Compound, Space group, Case, Functional, Remark, Result, experiment
Ca3InP3, Pnma, -, r²SCAN, -, cell volume per atom 24 Å³/atom, -
tetragonal BeGeP₂, I-42d, -, r²SCAN, -, theoretical density 3.41 g/cm3; signed distance to the hull of all other phases (positive above) -41 meV per atom; cohesive energy 3.95 eV per atom, -
monoclinic WGeAs, C2/m, -, r²SCAN+rVV10, -, shear modulus of elasticity 115 GPa; elastic modulus (E) 282 GPa, -
tetragonal LaRhAs, I4₁md, -, r²SCAN, -, theoretical density 7.96 g/cm3; signed distance to the hull of all other phases (positive above) -1 meV per atom; cohesive energy 5.37 eV per atom; D(EF) 0.50 per eV per atom, -
SrSmGa3O7, Cmm2, (131) surface, r²SCAN, may be polar, surface energy γ 1.3 J/m2, -
triclinic Li₁₆Tl₁₅Zn₁₆NiS₃₂, P1, -, r²SCANh, -, calculated electronic band gap 2.1 eV, -
rhombohedral ZnInPSe, R3m, -, HSE, -, calculated minimum direct band gap 1.76 eV, -
cubic MnIn₃₁P₃₂, P-43m, -, r²SCAN, -, formation energy per atom -0.4 eV per atom, -
AuThN, P4/nmm, -, r²SCAN, -, net magnetic moment μ 0.0 μ_B/atom, -
orthorhombic NaLi₂BO₃, Pmmn, -, r²SCAN, -, theoretical density 2.27 g/cm3; signed distance to the hull of all other phases (positive above) 21 meV per atom; cohesive energy 5.03 eV per atom, "NaLi2BO3 (P21/c): density = 2.28 g/cm³ (single crystal, directly measured density)"
cubic Fe₂TiGa, Fm-3m, -, r²SCAN, -, formation energy per atom -0.2 eV per atom, -
rhombohedral Cs₄MgBr₆, R-3c, -, DD-RSH-CAM with spin-orbit coupling, -, calculated DD-RSH-CAM minimum direct gap minus fundamental gap 0.00 eV, -